First-principles data

Compound & Space group & Functional & Result \\
\hline
Na2Mg2(SO4)3 & C2/c & a photodiode's simulation (drift-diffusion, with HSE06's gap and AMSET on r²SCAN's bands) & bandwidth-efficiency product 0.00 GHz; quantum efficiency at 193 nm 0.00 % \\
potassium magnesium molybdenum oxide K$_{4}$MgMo$_{3}$O$_{12}$ & P$\bar{1}$, #2 & a photodiode's simulation (drift-diffusion, with HSE06's gap and AMSET on r²SCAN's bands) & bandwidth-efficiency product 0.00 GHz; quantum efficiency at 213 nm 0.00 % \\